Relaxed structures from a DFT study of W (Pm-3n); A15 structure, in shear on (011) along [100]

They can include metastable forms, forms that only their symmetry keeps from distorting, and reference structures, such as a clean host or a free molecule. Many lattices were held, and may come from another functional.

The crystal (W), relaxed in r2SCAN with its shear strain held at 1.4% and its other strains free:
{"group": "C2/c", "cell": {"a": 7.144, "b": 7.143, "c": 5.051, "beta": 90.8}, "sites": [["W", "4c", 0.25, 0.25, 0], ["W", "4e", 0, 0.4998, 0.75], ["W", "8f", 0.125, 0.125, 0.5002]]}

The crystal (W), relaxed in r2SCAN with its shear strain held at 3.5% and its other strains free:
{"group": "C2/c", "cell": {"a": 7.149, "b": 7.141, "c": 5.052, "beta": 92.0}, "sites": [["W", "4c", 0.25, 0.25, 0], ["W", "4e", 0, 0.4994, 0.75], ["W", "8f", 0.125, 0.125, 0.5005]]}

The crystal (W), relaxed in r2SCAN with its shear strain held at 7% and its other strains free:
{"group": "C2/c", "cell": {"a": 7.168, "b": 7.137, "c": 5.057, "beta": 94.0}, "sites": [["W", "4c", 0.25, 0.25, 0], ["W", "4e", 0, 0.4989, 0.75], ["W", "8f", 0.125, 0.125, 0.5008]]}

The crystal (W), relaxed in r2SCAN with its shear strain held at 10.5% and its other strains free:
{"group": "C2/c", "cell": {"a": 7.199, "b": 7.129, "c": 5.064, "beta": 95.98}, "sites": [["W", "4c", 0.25, 0.25, 0], ["W", "4e", 0, 0.4987, 0.75], ["W", "8f", 0.1249, 0.1251, 0.5007]]}

The crystal (W), relaxed in r2SCAN with its shear strain held at 14% and its other strains free:
{"group": "C2/c", "cell": {"a": 7.244, "b": 7.118, "c": 5.073, "beta": 97.93}, "sites": [["W", "4d", 0.25, 0.25, 0.5], ["W", "4e", 0, 0.4989, 0.25], ["W", "8f", 0.1248, 0.1251, 0.0003]]}

The crystal (W), relaxed in r2SCAN with its shear strain held at 17.5% and its other strains free:
{"group": "C2/c", "cell": {"a": 7.302, "b": 7.103, "c": 5.083, "beta": 99.86}, "sites": [["W", "4c", 0.25, 0.25, 0], ["W", "4e", 0, 0.4993, 0.75], ["W", "8f", 0.1246, 0.1251, 0.4996]]}

The crystal (W), relaxed in r2SCAN with its shear strain held at 21% and its other strains free:
{"group": "C2/c", "cell": {"a": 7.373, "b": 7.086, "c": 5.095, "beta": 101.74}, "sites": [["W", "4c", 0.25, 0.25, 0], ["W", "4e", 0, 0.4999, 0.25], ["W", "8f", 0.1245, 0.125, 0.4985]]}

The crystal (W), relaxed in r2SCAN with its shear strain held at 24.5% and its other strains free:
{"group": "C2/c", "cell": {"a": 7.454, "b": 7.061, "c": 5.11, "beta": 103.58}, "sites": [["W", "4d", 0.25, 0.25, 0.5], ["W", "4e", 0, 0.4984, 0.75], ["W", "8f", 0.1247, 0.1249, 0.9967]]}

The crystal (W), relaxed in r2SCAN with its shear strain held at 28% and its other strains free:
{"group": "C2/c", "cell": {"a": 7.556, "b": 7.02, "c": 5.13, "beta": 105.35}, "sites": [["W", "4d", 0.25, 0.25, 0.5], ["W", "4e", 0, 0.4959, 0.75], ["W", "8f", 0.1252, 0.1247, 0.9939]]}

The crystal (W), relaxed in r2SCAN with its shear strain held at 31.5% and its other strains free:
{"group": "C2/c", "cell": {"a": 7.688, "b": 6.967, "c": 5.147, "beta": 107.02}, "sites": [["W", "4d", 0.25, 0.25, 0.5], ["W", "4e", 0, 0.4932, 0.75], ["W", "8f", 0.1253, 0.1246, 0.9916]]}

The crystal (W), relaxed in r2SCAN with its shear strain held at 25.83% and its other strains free:
{"group": "C2/c", "cell": {"a": 7.492, "b": 7.045, "c": 5.117, "beta": 104.26}, "sites": [["W", "4d", 0.25, 0.25, 0.5], ["W", "4e", 0, 0.4975, 0.75], ["W", "8f", 0.1249, 0.1248, 0.9957]]}

The crystal (W), relaxed in PBEsol with its shear strain held at 1.4% and its other strains free:
{"group": "C2/c", "cell": {"a": 7.117, "b": 7.115, "c": 5.032, "beta": 90.8}, "sites": [["W", "4c", 0.25, 0.25, 0], ["W", "4e", 0, 0.4999, 0.75], ["W", "8f", 0.125, 0.125, 0.5001]]}

The crystal (W), relaxed in PBEsol with its shear strain held at 3.5% and its other strains free:
{"group": "C2/c", "cell": {"a": 7.122, "b": 7.114, "c": 5.033, "beta": 92.0}, "sites": [["W", "4d", 0.25, 0.25, 0.5], ["W", "4e", 0, 0.4998, 0.25], ["W", "8f", 0.125, 0.125, 0.0002]]}

The crystal (W), relaxed in PBEsol with its shear strain held at 7% and its other strains free:
{"group": "C2/c", "cell": {"a": 7.141, "b": 7.108, "c": 5.037, "beta": 94.0}, "sites": [["W", "4c", 0.25, 0.25, 0], ["W", "4e", 0, 0.4995, 0.75], ["W", "8f", 0.1249, 0.1251, 0.5003]]}

The crystal (W), relaxed in PBEsol with its shear strain held at 10.5% and its other strains free:
{"group": "C2/c", "cell": {"a": 7.172, "b": 7.1, "c": 5.044, "beta": 95.98}, "sites": [["W", "4d", 0.25, 0.25, 0.5], ["W", "4e", 0, 0.4995, 0.25], ["W", "8f", 0.1248, 0.1251, 0.0001]]}

The crystal (W), relaxed in PBEsol with its shear strain held at 14% and its other strains free:
{"group": "C2/c", "cell": {"a": 7.215, "b": 7.089, "c": 5.052, "beta": 97.94}, "sites": [["W", "4d", 0.25, 0.25, 0.5], ["W", "4e", 0, 0.4998, 0.25], ["W", "8f", 0.1247, 0.1251, 0.9995]]}

The crystal (W), relaxed in PBEsol with its shear strain held at 17.5% and its other strains free:
{"group": "C2/c", "cell": {"a": 7.271, "b": 7.074, "c": 5.063, "beta": 99.86}, "sites": [["W", "4c", 0.25, 0.25, 0], ["W", "4e", 0, 0.4997, 0.25], ["W", "8f", 0.1245, 0.1252, 0.4986]]}

The crystal (W), relaxed in PBEsol with its shear strain held at 21% and its other strains free:
{"group": "C2/c", "cell": {"a": 7.342, "b": 7.055, "c": 5.075, "beta": 101.74}, "sites": [["W", "4d", 0.25, 0.25, 0.5], ["W", "4e", 0, 0.4987, 0.75], ["W", "8f", 0.1243, 0.1252, 0.9973]]}

The crystal (W), relaxed in PBEsol with its shear strain held at 28% and its other strains free:
{"group": "C2/c", "cell": {"a": 7.543, "b": 6.972, "c": 5.107, "beta": 105.32}, "sites": [["W", "4c", 0.25, 0.25, 0], ["W", "4e", 0, 0.4945, 0.25], ["W", "8f", 0.1246, 0.125, 0.493]]}

The crystal (W), relaxed in PBEsol with its shear strain held at 31.5% and its other strains free:
{"group": "C2/c", "cell": {"a": 7.667, "b": 6.929, "c": 5.123, "beta": 107.0}, "sites": [["W", "4d", 0.25, 0.25, 0.5], ["W", "4e", 0, 0.4923, 0.75], ["W", "8f", 0.1247, 0.125, 0.9918]]}

The crystal (W), relaxed in PBEsol with its shear strain held at 24.5% and its other strains free:
{"group": "C2/c", "cell": {"a": 7.433, "b": 7.018, "c": 5.09, "beta": 103.57}, "sites": [["W", "4c", 0.25, 0.25, 0], ["W", "4e", 0, 0.4969, 0.25], ["W", "8f", 0.1245, 0.125, 0.4952]]}

The crystal (W), relaxed in RPBE with its shear strain held at 1.4% and its other strains free:
{"group": "C2/c", "cell": {"a": 7.211, "b": 7.21, "c": 5.098, "beta": 90.8}, "sites": [["W", "4c", 0.25, 0.25, 0], ["W", "4e", 0, 0.4998, 0.75], ["W", "8f", 0.125, 0.125, 0.5002]]}

The crystal (W), relaxed in RPBE with its shear strain held at 3.5% and its other strains free:
{"group": "C2/c", "cell": {"a": 7.216, "b": 7.208, "c": 5.1, "beta": 92.0}, "sites": [["W", "4d", 0.25, 0.25, 0.5], ["W", "4e", 0, 0.4996, 0.25], ["W", "8f", 0.125, 0.125, 0.0004]]}

The crystal (W), relaxed in RPBE with its shear strain held at 7% and its other strains free:
{"group": "C2/c", "cell": {"a": 7.236, "b": 7.203, "c": 5.104, "beta": 94.0}, "sites": [["W", "4c", 0.25, 0.25, 0], ["W", "4e", 0, 0.4993, 0.75], ["W", "8f", 0.1249, 0.1251, 0.5005]]}

The crystal (W), relaxed in RPBE with its shear strain held at 10.5% and its other strains free:
{"group": "C2/c", "cell": {"a": 7.268, "b": 7.194, "c": 5.111, "beta": 95.98}, "sites": [["W", "4d", 0.25, 0.25, 0.5], ["W", "4e", 0, 0.4992, 0.25], ["W", "8f", 0.1249, 0.1251, 0.0004]]}

The crystal (W), relaxed in RPBE with its shear strain held at 14% and its other strains free:
{"group": "C2/c", "cell": {"a": 7.314, "b": 7.182, "c": 5.12, "beta": 97.93}, "sites": [["W", "4c", 0.25, 0.25, 0], ["W", "4e", 0, 0.4994, 0.75], ["W", "8f", 0.1247, 0.1251, 0.4999]]}

The crystal (W), relaxed in RPBE with its shear strain held at 17.5% and its other strains free:
{"group": "C2/c", "cell": {"a": 7.374, "b": 7.166, "c": 5.131, "beta": 99.85}, "sites": [["W", "4d", 0.25, 0.25, 0.5], ["W", "4e", 0, 0.4999, 0.25], ["W", "8f", 0.1245, 0.1251, 0.999]]}

The crystal (W), relaxed in RPBE with its shear strain held at 21% and its other strains free:
{"group": "C2/c", "cell": {"a": 7.448, "b": 7.147, "c": 5.144, "beta": 101.73}, "sites": [["W", "4c", 0.25, 0.25, 0], ["W", "4e", 0, 0.4992, 0.25], ["W", "8f", 0.1244, 0.1251, 0.4978]]}

The crystal (W), relaxed in RPBE with its shear strain held at 28% and its other strains free:
{"group": "C2/c", "cell": {"a": 7.647, "b": 7.069, "c": 5.18, "beta": 105.31}, "sites": [["W", "4c", 0.25, 0.25, 0], ["W", "4e", 0, 0.4949, 0.25], ["W", "8f", 0.1249, 0.1248, 0.4932]]}

The crystal (W), relaxed in RPBE with its shear strain held at 31.5% and its other strains free:
{"group": "C2/c", "cell": {"a": 7.777, "b": 7.023, "c": 5.196, "beta": 106.98}, "sites": [["W", "4d", 0.25, 0.25, 0.5], ["W", "4e", 0, 0.4925, 0.75], ["W", "8f", 0.125, 0.1247, 0.9916]]}

The crystal (W), relaxed in RPBE with its shear strain held at 24.5% and its other strains free:
{"group": "C2/c", "cell": {"a": 7.538, "b": 7.113, "c": 5.16, "beta": 103.55}, "sites": [["W", "4d", 0.25, 0.25, 0.5], ["W", "4e", 0, 0.4974, 0.75], ["W", "8f", 0.1246, 0.1249, 0.9957]]}
